Crystal, Symmetry, System, Functional, Remark, Average electron effective mass [mₑ], experiment
Si2N2O, Cmc21, "+3% biaxial strain in the (100) plane, other dimensions held", GGA-PBEsol, -, 0.44, -
SnGeSi4, C222, -, GGA-PBEsol, doubtful: the gap is so narrow that the bands may be inverted, 0.27, -
MgI2, P42/nmc, -, r2SCAN+D3(BJ), -, 0.30, -
potassium cobalt iodide K2CoI4, #11, under biaxial strain of +0.8% in the (001) plane, GGA-PBEsol, doubtful, 2.39, -
SiO2, #5, -3% axial strain in the [010] direction, PBE+D3(BJ), -, 0.58, "SiO2 (amorphous): electron mass 0.5 m_e (film, tunnelling effective mass, thermally grown thin oxide, Fowler-Nordheim tunnelling)"
GeSi11, #156, -, GFN1-xTB (tight binding), -, 0.34, -
potassium silver sulfide K5AgS3, #189, -, GGA-PBE, -, 0.32, -
CdSnO3, C2/m, -3% biaxial strain in the (001) plane, GGA-PBE, -, 0.16, -